{"formula": "Ti2HfCN2", "sg": "P3m1", "case": "neutral N-on-C antisite (N_C), 24-atom cell", "xc": "GGA-PBE", "mean outward displacement of first-shell atoms from the defect site [Å]": 0.014, "maximum change in position of a host atom [Å]": 0.025}
{"formula": "FeNiP", "sg": "P-62m", "case": "neutral Fe-on-Ni antisite (Fe_Ni), 27-atom cell", "xc": "GGA-PBE", "mean outward displacement of first-shell atoms from the defect site [Å]": -0.030, "maximum change in position of a host atom [Å]": 0.042}
{"formula": "SnSiO4", "sg": "P-421m", "case": "neutral Si vacancy, 24-atom cell", "xc": "GGA-PBE", "mean outward displacement of first-shell atoms from the defect site [Å]": 0.148, "maximum change in position of a host atom [Å]": 0.208}
{"formula": "ZrCl3", "sg": "P63/mcm", "case": "neutral Zr vacancy, 24-atom cell", "xc": "PBE+D3(BJ)", "mean outward displacement of first-shell atoms from the defect site [Å]": 0.038, "maximum change in position of a host atom [Å]": 0.429}
{"formula": "In2GaAsSb2", "sg": "Pm", "case": "neutral Ga-on-As antisite (Ga_As) (next to 4 In), 24-atom cell", "xc": "GGA-PBE", "mean outward displacement of first-shell atoms from the defect site [Å]": -0.010, "maximum change in position of a host atom [Å]": 0.071}
{"formula": "CrSi2", "sg": "P6422", "case": "neutral Cr vacancy, 27-atom cell", "xc": "GGA-PBEsol", "mean outward displacement of first-shell atoms from the defect site [Å]": -0.032, "maximum change in position of a host atom [Å]": 0.079}
{"formula": "CsKH2F4", "sg": "I422", "case": "neutral Cs-site vacancy (V_Cs), under -1.5% of biaxial strain in the (001) plane, 32-atom cell", "xc": "GGA-PBEsol", "mean outward displacement of first-shell atoms from the defect site [Å]": 0.029, "maximum change in position of a host atom [Å]": 0.951}
{"formula": "Cr3Si-type Mo3Al", "case": "neutral Al-on-Mo antisite (Al_Mo), 32-atom cell", "xc": "GGA-PBE", "mean outward displacement of first-shell atoms from the defect site [Å]": 0.001, "maximum change in position of a host atom [Å]": 0.038}
{"formula": "Al2O3", "sg": "R-3", "case": "neutral Al vacancy (site 3 of 3), 40-atom cell", "xc": "r²SCAN", "mean outward displacement of first-shell atoms from the defect site [Å]": 0.133, "maximum change in position of a host atom [Å]": 0.180}
{"formula": "Cd8Se7Te", "sg": "P1", "case": "neutral Cd vacancy (site 3 of 8), 32-atom cell", "xc": "GGA-PBE", "mean outward displacement of first-shell atoms from the defect site [Å]": -0.191, "maximum change in position of a host atom [Å]": 0.412}
{"formula": "Zr3CN2", "sg": "P-1", "case": "neutral N vacancy (site 3 of 3), 24-atom cell", "xc": "GGA-PBE", "mean outward displacement of first-shell atoms from the defect site [Å]": 0.059, "maximum change in position of a host atom [Å]": 0.066}
{"formula": "W2AuAl5", "sg": "P4/mmm", "case": "neutral Al-on-W antisite (Al_W) (next to 8 Al and 4 Au), 32-atom cell", "xc": "GGA-PBE", "mean outward displacement of first-shell atoms from the defect site [Å]": 0.006, "maximum change in position of a host atom [Å]": 0.148}
{"formula": "hexagonal PtSn", "case": "neutral Sn-on-Pt antisite (Sn_Pt), 32-atom cell", "xc": "GGA-PBE", "mean outward displacement of first-shell atoms from the defect site [Å]": 0.123, "maximum change in position of a host atom [Å]": 0.174}
{"formula": "BaSrTi2O6", "sg": "P4mm", "case": "neutral O vacancy (site 1 of 4), 30-atom cell", "xc": "GGA-PBEsol", "mean outward displacement of first-shell atoms from the defect site [Å]": 0.142, "maximum change in position of a host atom [Å]": 0.172}
{"formula": "SnGe2SeTe2", "sg": "Cm", "case": "neutral Te-site vacancy (V_Te) (site 2 of 2), 24-atom cell", "xc": "r²SCAN", "mean outward displacement of first-shell atoms from the defect site [Å]": -0.468, "maximum change in position of a host atom [Å]": 2.245}
{"formula": "In4Ga3AlN8", "sg": "P-4", "case": "neutral Al-on-In antisite (Al_In) (site 1 of 3), 32-atom cell", "xc": "GGA-PBE", "mean outward displacement of first-shell atoms from the defect site [Å]": -0.216, "maximum change in position of a host atom [Å]": 0.218}
{"formula": "ilmenite NaNbO3", "case": "neutral Nb-on-Na antisite (Nb_Na), 40-atom cell", "xc": "GGA-PBEsol", "mean outward displacement of first-shell atoms from the defect site [Å]": -0.236, "maximum change in position of a host atom [Å]": 0.356}
{"formula": "ZnFeNiO4", "sg": "Imma", "case": "neutral Fe-site vacancy (V_Fe), 28-atom cell", "xc": "GGA-PBE", "mean outward displacement of first-shell atoms from the defect site [Å]": 0.208, "maximum change in position of a host atom [Å]": 0.327}
{"formula": "Hf2ZrCN2", "sg": "I4/mmm", "case": "neutral N-site vacancy (V_N), 30-atom cell", "xc": "GGA-PBE", "mean outward displacement of first-shell atoms from the defect site [Å]": 0.064, "maximum change in position of a host atom [Å]": 0.086}
{"formula": "Li11Mg", "sg": "P-6m2", "case": "neutral Li vacancy (site 3 of 6), 48-atom cell", "xc": "GGA-PBEsol", "mean outward displacement of first-shell atoms from the defect site [Å]": -0.020, "maximum change in position of a host atom [Å]": 0.096}
{"formula": "HfSn3O8", "sg": "P2/m", "case": "neutral O-site vacancy (V_O) (site 4 of 4), 24-atom cell", "xc": "GGA-PBE", "mean outward displacement of first-shell atoms from the defect site [Å]": 0.012, "maximum change in position of a host atom [Å]": 0.207}
{"formula": "ordered ZnS0.6Se0.4", "sg": "Cm", "case": "neutral Se-site vacancy (V_Se) (site 2 of 2), 30-atom cell", "xc": "GGA-PBE", "mean outward displacement of first-shell atoms from the defect site [Å]": -0.209, "maximum change in position of a host atom [Å]": 0.681}
{"formula": "HfTi2N3", "sg": "I4/mmm", "case": "neutral N-site vacancy (V_N) (next to 1 Hf and 5 Ti), 30-atom cell", "xc": "GGA-PBEsol", "mean outward displacement of first-shell atoms from the defect site [Å]": 0.095, "maximum change in position of a host atom [Å]": 0.105}
{"formula": "Ga5AlN6", "sg": "Cm", "case": "neutral Ga-site vacancy (V_Ga) (site 1 of 5), 24-atom cell", "xc": "GGA-PBE", "mean outward displacement of first-shell atoms from the defect site [Å]": 0.180, "maximum change in position of a host atom [Å]": 0.198}
{"formula": "CuPt-ordered In0.5Ga0.5Sb", "case": "neutral Sb-site vacancy (V_Sb) (next to 3 Ga and 1 In), 28-atom cell", "xc": "GGA-PBE", "mean outward displacement of first-shell atoms from the defect site [Å]": 0.141, "maximum change in position of a host atom [Å]": 1.007}
{"formula": "SnSi11", "sg": "P-4m2", "case": "neutral Si-site vacancy (V_Si) (site 6 of 6), 24-atom cell", "xc": "GGA-PBEsol", "mean outward displacement of first-shell atoms from the defect site [Å]": -0.158, "maximum change in position of a host atom [Å]": 1.024}
{"formula": "spinel LiTi2S4", "case": "neutral Ti-on-Li antisite (Ti_Li), 28-atom cell", "xc": "GGA-PBEsol", "mean outward displacement of first-shell atoms from the defect site [Å]": -0.021, "maximum change in position of a host atom [Å]": 0.218}
{"formula": "TiTaSi4", "sg": "Amm2", "case": "neutral Si-on-Ti antisite, 30-atom cell", "xc": "r²SCAN", "mean outward displacement of first-shell atoms from the defect site [Å]": -0.028, "maximum change in position of a host atom [Å]": 0.151}
{"formula": "chalcopyrite MgSnP2", "case": "neutral Mg-site vacancy (V_Mg), 32-atom cell", "xc": "r²SCAN", "mean outward displacement of first-shell atoms from the defect site [Å]": -0.091, "maximum change in position of a host atom [Å]": 0.104}
{"formula": "Sn4S7Se", "sg": "R3m", "case": "neutral S-on-Sn antisite (next to 5 S and 1 Se), 24-atom cell", "xc": "GGA-PBEsol", "mean outward displacement of first-shell atoms from the defect site [Å]": -0.095, "maximum change in position of a host atom [Å]": 0.169}
{"formula": "zinc-blende BSb", "case": "neutral Sb-site vacancy (V_Sb), 32-atom cell", "xc": "GGA-PBEsol", "mean outward displacement of first-shell atoms from the defect site [Å]": 0.131, "maximum change in position of a host atom [Å]": 0.131}
{"formula": "TaMoCN", "sg": "P-6m2", "case": "neutral Mo-on-Ta antisite (Mo_Ta) (next to 6 N), 32-atom cell", "xc": "r²SCAN", "mean outward displacement of first-shell atoms from the defect site [Å]": -0.013, "maximum change in position of a host atom [Å]": 0.116}